F occupying the oxygen site in a-InGaZnO4, parent site O, CN = 4: Ga (2.02 Å), In (2.11, 2.16, 2.29 Å) by DD-PBE0 (remark: a learned potential made the glass; not checked against measurements; one site in one model) => charge-state transition level (-1/+1) under the CBM -1.07 eV